DFT results

Formula & System & Theory & Result \\
\hline
second transition state in the aqueous cleavage of the Si-O bond of Si(OH)3-OAl(OH)2(H2O) (a cluster model of a silicate of Al) by HF with H3O⁺ & 3 further explicit waters, etchant at 1 mol/L, its parts already together, associative path; at this point: H transfer & ωB97M-V/SMD//B3LYP-D4 & Wiberg bond index of the Si–O bond to the leaving group 0.51; IAO-derived charge of the silicon center 1.92 e; leaving O atom charge (IAO) -0.99 e \\
the second intermediate in the aqueous cleavage of the Si-O bond of Si(OSiH3)(OH)2-OSiH3 (a cluster model of SiO2) by water (helped by acetic acid) & 3 further explicit waters, etchant at 1 mol/L, associative path; at this point: adduct & ωB97M-V/SMD//B3LYP-D4 & Wiberg bond index of the Si–O bond to the leaving group 0.53; IAO-derived charge of the silicon center 1.86 e; leaving O atom charge (IAO) -1.01 e \\
intermediate in the aqueous cleavage of the Si-O bond of Si(OH)3-OSiF3 (a cluster model of SiO2) by HF with H3O⁺ & 3 further explicit waters, etchant at 1 mol/L, its parts already together, associative path; at this point: adduct & ωB97M-V/SMD//B3LYP-D4 & Wiberg bond index of the Si–O bond to the leaving group 0.50; IAO-derived charge of the silicon center 1.94 e; leaving O atom charge (IAO) -1.04 e; Wiberg bond index of the newly formed Si–F bond 0.51 \\
intermediate in the aqueous cleavage of the Si-O bond of Si(OSiH3)2(CH3)-OSiH3 (a cluster model of a low-k organosilicate) by water (helped by NH3) & 3 further explicit waters, etchant at 1 mol/L, associative path; at this point: adduct & ωB97M-V/SMD//B3LYP-D4 & Wiberg bond index of the Si–O bond to the leaving group 0.49; IAO-derived charge of the silicon center 1.75 e; leaving O atom charge (IAO) -1.01 e \\
second transition state in the aqueous cleavage of the Si-O bond of Si(OH)3-OGa(OH)2(H2O) (a cluster model of a silicate of Ga) by H3PO4 & 3 further explicit waters, etchant at 1 mol/L, associative path; at this point: Si-O breaks & ωB97M-V/SMD//B3LYP-D4 & Wiberg bond index of the Si–O bond to the leaving group 0.19; IAO-derived charge of the silicon center 1.92 e; leaving O atom charge (IAO) -0.85 e \\
second intermediate in the aqueous cleavage of the Si-O bond of Si(OPO(OH)2)(OSiH3)2-OSiH3 (a cluster model of SiO2) by H3PO4 & 3 further explicit waters, etchant at 1 mol/L, associative path; at this point: adduct & ωB97M-V/SMD//B3LYP-D4 & Wiberg bond index of the Si–O bond to the leaving group 0.70; IAO-derived charge of the silicon center 1.89 e; leaving O atom charge (IAO) -1.00 e \\
the first transition state in the aqueous cleavage of the Si-O bond of Si(CH3)-O at a corner of the cage Si4O6, whose other corners bear H (a cluster model of a low-k organosilicate) by HF2⁻ & 3 further explicit waters, etchant at 1 mol/L, associative path; at this point: Si-F forms & ωB97M-V/SMD//B3LYP-D4 & Wiberg bond index of the Si–O bond to the leaving group 0.68; IAO-derived charge of the silicon center 1.77 e; leaving O atom charge (IAO) -1.00 e; Wiberg index of the developing Si···F bond 0.21 \\
third transition state in the aqueous cleavage of the Si-O bond of Si(CH3)(OH)2-OSiH3 (a cluster model of a low-k organosilicate) by HF with H3O⁺ & 3 further explicit waters, etchant at 1 mol/L, its parts already together, associative path; at this point: Si-O breaks and H transfer & ωB97M-V/SMD//B3LYP-D4 & Wiberg bond index of the Si–O bond to the leaving group 0.30; IAO-derived charge of the silicon center 1.85 e; leaving O atom charge (IAO) -0.84 e \\
second intermediate in the aqueous cleavage of the Si-O bond of Si(OSiH3)3-OH (a cluster model of SiO2) by HF2⁻ with NH4⁺ & 3 further explicit waters, etchant at 1 mol/L, its parts already together, associative path; at this point: adduct & ωB97M-V/SMD//B3LYP-D4 & Wiberg bond index of the Si–O bond to the leaving group 0.45; IAO-derived charge of the silicon center 1.90 e; leaving O atom charge (IAO) -0.73 e; Wiberg bond index of the newly formed Si–F bond 0.47 \\
the second intermediate in the aqueous cleavage of the Si-O bond of Si(NH2)2(OH)-OSiH3 (a cluster model of silicon oxynitride) by HF with H3O⁺ & 3 further explicit waters, etchant at 1 mol/L, its parts already together, associative path; at this point: adduct & ωB97M-V/SMD//B3LYP-D4 & Wiberg bond index of the Si–O bond to the leaving group 0.71; IAO-derived charge of the silicon center 1.91 e; leaving O atom charge (IAO) -1.02 e; Wiberg bond index of the newly formed Si–F bond 0.59 \\
the second transition state in the aqueous cleavage of the Si-O bond of Si(OH)2F-OSi(OH)3 (a cluster model of SiO2) by HF with H3O⁺ & 3 further explicit waters, etchant at 1 mol/L, its parts already together, associative path; at this point: H transfer & ωB97M-V/SMD//B3LYP-D4 & Wiberg bond index of the Si–O bond to the leaving group 0.42; IAO-derived charge of the silicon center 1.99 e; leaving O atom charge (IAO) -0.91 e \\
the intermediate in the aqueous cleavage of the Si-O bond of SiH2(OSiH3)-OSiH3 (a cluster model of hydrogen silsesquioxane) by water (helped by H3PO4) & 3 further explicit waters, etchant at 1 mol/L, associative path; at this point: adduct & ωB97M-V/SMD//B3LYP-D4 & Wiberg bond index of the Si–O bond to the leaving group 0.48; IAO-derived charge of the silicon center 1.33 e; leaving O atom charge (IAO) -0.99 e \\